DFT results

We ran HSE06 on r2SCAN geometries on an O atom (bonded to 3 Ga at 1.84 to 2.04 Å) in amorphous Ga2O3 (defect-free, quenched sample 8) (remark: such values missed their lab check; a learned potential made the glass) and found that its ¹⁷O quadrupole coupling constant (C_Q) is 5.82 MHz. When an O atom (bonded to 1 In, 1 Ga and 1 Zn; 3.55 Å from the defect) at an O vacancy holding two H (charge +2; as one H on metal and a hydroxyl; the missing O was bonded to 2 Ga and 1 Zn; nearest metals Ga at 1.6 Å, Zn at 2.7 Å, Ga at 2.8 Å, Ga at 2.8 Å and Ga at 3.1 Å) in a-InGaZnO (In:Ga:Zn = 1:2:1) is calculated with LAK on r2SCAN geometries (remark: such values missed their lab check; a learned potential made the glass), the ¹⁷O quadrupole coupling constant (C_Q) is -3.32 MHz. When an O atom (bonded to 2 In and 1 Ga at 1.84 to 2.17 Å) in a-InGaZnO (In:Ga:Zn = 2:1:3) (defect-free, quenched sample 3) is calculated with r2SCAN meta-GGA (remark: such values missed their lab check; a learned potential made the glass), the ¹⁷O quadrupole coupling constant (C_Q) is 5.20 MHz and the EFG asymmetry parameter η is 0.21. We ran r2SCAN meta-GGA on an O atom (bonded to 2 In and 2 Ga; 2.64 Å from the defect) at an O vacancy holding two H (charge +2; as one H on metal and a hydroxyl; the missing O was bonded to 2 In and 2 Ga; nearest metals Ga at 1.9 Å, Ga at 2.4 Å, In at 2.5 Å, In at 3.0 Å and In at 3.4 Å) in a-InGaZnO (In:Ga:Zn = 2:3:1) (remark: such values missed their lab check; a learned potential made the glass) and found that its ¹⁷O quadrupole coupling constant (C_Q) is -2.86 MHz and its EFG asymmetry parameter η is 0.45. We ran HSE06 on r2SCAN geometries on an O atom (neighbours Zn at 1.88 Å (which has 3 O), Zn at 1.99 Å (4 O), Zn at 2.14 Å (4 O), In at 2.20 Å (6 O); 3.05 Å from the defect) at an O vacancy (charge +2; the missing O was bonded to 4 Zn; nearest metals Zn at 2.0 Å, Zn at 2.1 Å, Zn at 2.3 Å, Zn at 2.5 Å and Zn at 3.5 Å) in amorphous In-Zn mixed oxide with a molar In-to-Zn ratio of 1:2 (remark: such values missed their lab check; a learned potential made the glass; includes a lasting rearrangement of the glass) and found that its ¹⁷O quadrupole coupling constant (C_Q) is -1.91 MHz and its EFG asymmetry parameter η is 0.70. We ran r2SCAN meta-GGA on an O atom (bonded to 3 In and 1 Ga at 1.81 to 2.63 Å) in amorphous In-Ga mixed oxide with a molar In-to-Ga ratio of 2:1 (defect-free, quenched sample 3) (remark: such values missed their lab check; a learned potential made the glass) and found that its ¹⁷O quadrupole coupling constant (C_Q) is 3.13 MHz and its EFG asymmetry parameter η is 0.52. When an O atom (bonded to 3 In and 1 Zn; 2.58 Å from the defect) at an O vacancy (charge +2; the missing O was bonded to 4 In; nearest metals In at 2.1 Å, In at 2.2 Å, In at 2.5 Å, In at 2.6 Å and Zn at 3.4 Å) in a-InGaZnO (In:Ga:Zn = 10:1:1) is calculated with HSE06 on r2SCAN geometries (remark: such values missed their lab check; a learned potential made the glass; the sign means little, as η is near 1), the ¹⁷O quadrupole coupling constant (C_Q) is 2.72 MHz. We ran r2SCAN meta-GGA on an O atom (bonded to 2 In and 1 Ga at 1.82 to 2.17 Å) in amorphous In-Ga mixed oxide with a molar In-to-Ga ratio of 1:2 (defect-free, quenched sample 3) (remark: such values missed their lab check; a learned potential made the glass) and found that its ¹⁷O quadrupole coupling constant (C_Q) is 4.35 MHz and its EFG asymmetry parameter η is 0.41. We ran r2SCAN meta-GGA on an O atom (bonded to 4 In at 2.14 to 2.24 Å) in glassy In<sub>2</sub>O<sub>3</sub> (defect-free, quenched sample 7) (remark: such values missed their lab check; a learned potential made the glass; the sign means little, as η is near 1) and found that its ¹⁷O quadrupole coupling constant (C_Q) is -1.63 MHz and its EFG asymmetry parameter η is 0.98. When an O atom (bonded to 2 Ga and 2 Zn; 3.18 Å from the defect) at an O vacancy holding one H (charge -1; as H on metal; the missing O was bonded to 2 Ga and 2 Zn; nearest metals Ga at 1.8 Å, Zn at 2.1 Å, Zn at 2.1 Å, Ga at 2.4 Å and Ga at 3.3 Å) in amorphous Ga-Zn mixed oxide with a molar Ga-to-Zn ratio of 2:1 is calculated with r2SCAN meta-GGA (remark: such values missed their lab check; a learned potential made the glass; metals trap two of the electrons; includes a lasting rearrangement of the glass), the ¹⁷O quadrupole coupling constant (C_Q) is 2.26 MHz and the EFG asymmetry parameter η is 0.87. We ran LAK on r2SCAN geometries on an O atom (bonded to 2 In and 2 Zn; 3.87 Å from the defect) at an O vacancy holding two H (charge +2; as one H on metal and a hydroxyl; the missing O was bonded to 2 In and 2 Zn; nearest metals Zn at 1.9 Å, In at 2.2 Å, In at 2.5 Å, Zn at 2.6 Å and Ga at 3.3 Å) in a-InGaZnO (In:Ga:Zn = 1:1:2) (remark: such values missed their lab check; a learned potential made the glass) and found that its ¹⁷O quadrupole coupling constant (C_Q) is -2.11 MHz. We ran LAK on r2SCAN geometries on an O atom (bonded to 2 In and 2 Zn; 3.10 Å from the defect) at interstitial H (charge -1; as H on metal; nearest metals Zn at 1.7 Å, In at 1.9 Å, Zn at 2.2 Å, Zn at 3.3 Å and In at 3.5 Å) in amorphous In-Ga-Zn oxide (In:Ga:Zn = 5:1:6) (remark: such values missed their lab check; a learned potential made the glass; usually not the lowest form at this charge; the sign means little, as η is near 1) and found that its ¹⁷O quadrupole coupling constant (C_Q) is -2.64 MHz.